We ran r²SCAN on r²SCAN+rVV10 geometries on a free-standing (110) slab of monoclinic (P21/c) ZrO2 with 8 cation layers (with 1 HF taken up on each face per 39 Å² cell) (remark: not checked against measurements) and found that its E_surf (mean of both faces, relative to the crystal and free HF at 0 K) is 0.50 J/m2, its excess energy over the bulk monoclinic (P21/c) polymorph and free HF molecules at 0 K is 150.0 meV per cation and its reaction energy per HF taken up by the bare film (negative if exothermic) is -2.388 eV. We ran ωB97M-V/SMD//B3LYP-D4 on the aqueous cleavage of the Sn-O bond of Sn(OH)3-OSn(OH)2CH3 (a cluster model of a tin-oxo resist) by HF2⁻ (3 further explicit waters, etchant at 1 mol/L, a second alternative to the lowest path found, a path on which the metal first binds the new group) (remark: this method missed its lab check; the metal has fewer neighbors than in many solids, so may react far more easily than its film; the metal may hold too few waters; ωB97M-V's barriers on metals are below measured ones; forms with a further bridge, which can be much lower, were left out) and found that its free energy of activation ΔG_act (25 °C, max. rise from reactants or any prior minimum) is 53.1 kJ mol⁻¹. When Ir⁺ production from gas-phase IrBr⁺ by loss of atomic bromine is calculated with ωB97M-V//ωB97X-D3(BJ) (remark: not checked against measurements; includes a large, rough spin-orbit shift; a ground state's spin is unsure), the E_diss at 0 K is 3.01 eV. When the strontium iridium boride SrIr2B2 [No. 70] (r2SCAN structure, axes a < b < c) is calculated with r²SCAN + spin-orbit coupling + Boltzmann transport with a constant mean free path (remark: the same calculation in r2SCAN missed its lab check; the mean Hall coefficient's sign depends on the scattering that is assumed; so anisotropic that a polycrystal's value can lie far from the mean), the apparent carrier concentration from the magnitude of the mean Hall coefficient at 295 K is 0.772 ×10²² cm⁻³ and the Hall mobility μ_H at 295 K per nanometer of mean free path is 1.90 cm²/(V s). We ran r2SCAN on O at an interstitial site in amorphous In-Ga-Zn oxide (In:Ga:Zn = 1:4:1 at. ratio) (at a site where it rests at charge 0 as a peroxide ion, with O bonded to Ga at 1.92 Å, Ga at 1.95 Å, and O bonded to Zn at 2.07 Å, In at 2.25 Å) (remark: a learned potential made the glass; not checked against measurements, and a related check on crystals missed; the RPA puts such levels lower in energy; one site in one model) and found that its (0/2−) CTL below the CBM is 1.19 eV. We ran transition-state theory on rev-vdW-DF2//r²SCAN+rVV10 on the reaction Ru(dmbd)(CO)3 → Ru(dmbd)(CO)2* + CO* (Ru(dmbd)(CO)3 = tricarbonyl(2,3-dimethylbutadiene)ruthenium) at a full inhibitor layer of pyridine (bound by pyridine → C5H4N* + ½ H2; 4.5 per nm²), less one molecule per cell, on bare TiN(100) (1.78 nm² cell, gas at 10 Pa) (remark: not checked against measurements; with estimated vibrations) and found that its decadic logarithm of the reverse reaction rate constant, k in s⁻¹, at 250 °C is 5.3. When a B-for-N substitution in yttrium aluminum nitride YAl3N4 [No. 8] (an ordered alloy, on the 2a site with 2 Al + 2 Y neighbours at a mean 1.99 Å) is calculated with HSE06, the minimum B–N interatomic distance in charge state +1 is 1.36 Å, the boron displacement from the lattice site in the +1 charge state is 2.35 Å, the minimum B–N interatomic distance in charge state 0 is 1.41 Å, the boron displacement from the lattice site in the 0 charge state is 2.82 Å, the minimum B–N interatomic distance in charge state -1 is 1.49 Å and the boron displacement from the lattice site in the -1 charge state is 2.87 Å. When the band of the skeletal bend at N bonded to two C and Hf (mixed with the skeletal bend at Hf bonded to two N and two O; 2 modes per cell) at the reacting site after the step O-H* + O-Hf(NEtMe)3* → (O)2Hf(NEtMe)2* + HNEtMe (earlier: Hf(NEtMe)4 binds at O-H and loses NEtMe as HNEtMe) on SiO2 (amorphous, surface OH: 4.1 nm⁻²) (1.5 nm² cell) is calculated with r²SCAN+rVV10 (remark: such values missed their lab check in r2SCAN+rVV10; one small patch, and a learned potential made the glass; the product may have lower forms), the harmonic wavenumber of the lowest mode in the band is 428 cm^-1, the position of the band's highest-lying mode in the harmonic approximation is 435 cm^-1, the harmonic vibrational wavenumber for light polarised along the surface normal is 435 cm^-1 and the IR frequency in the harmonic approximation, with the E-field along the surface is 430 cm^-1. We ran ωB97M-V/SMD//B3LYP-D4 on the Ge(SiH3)(OH)2-H + H2O2 reaction (aqueous Ge-H oxidation, cluster model of SiGe) (3 further explicit waters, etchant at 1 mol/L, one-step oxidation) (remark: this method missed its lab check) and found that its electronic energy of the reactant complex relative to the isolated reactants is -43.8 kJ mol⁻¹ and its electronic energy of the post-reaction complex with respect to the separated reactants is -430.9 kJ mol⁻¹. We ran PBEsol on anatase TiO2 with 4 Hf for Ti in 8 formula units (one quasi-random cell, stress-free, space group P21, the ideal anatase cell's axes a ≤ b) (remark: not checked against measurements) and found that its a is 3.880 Å, its b lattice parameter is 3.880 Å, its unit cell parameter c is 10.072 Å, its volume per f.u. is 37.91 Å^3 and its largest cell-angle deviation Δθ_max from 90° is 0.2 degrees. When the reaction InCH3(g) + NH2* → NH(InH(CH3))* (insertion in a surface bond) at a surface Ga atom on GaN(0001) surface with spectator H adatoms away from the reaction site (H on three top atoms in four, a neighbouring Ga bears H, 1.05 nm² cell) is calculated with transition-state theory on r²SCAN+rVV10 (remark: not checked against measurements; the surface rearranged as it relaxed), the log10 of the reaction rate per free site in s⁻¹ from the gas at 1 Torr and 1100 °C is 1.8, the log10[k(700 °C)/s⁻¹], starting from the adsorbed state is -1.5, the log10[k(900 °C)/s⁻¹], starting from the adsorbed state is 1.1 and the log10[k(1100 °C)/s⁻¹], starting from the adsorbed state is 2.9. We ran PBE0-D3(BJ)//ωB97X-D3(BJ) on gaseous Mn(CO)4 (name: tetracarbonylmanganese) (remark: not checked against measurements; the double hybrid and the other functionals disagree) and found that its vertical detachment energy (VDE) of the anion is 2.59 eV.